According to r²SCAN, V_Pt^{×} in intermetallic MgPt4Pd4 (I4/mmm, #139) (27-atom cell, from the pure elements) has an E_form of 1.45 eV.
According to MACE-MPA-0 (machine-learned potential), V_Cu^{×} in intermetallic MnAu5Cu2 (Pbam, #55) (32-atom cell, from the pure elements) has an E_form of 0.49 eV.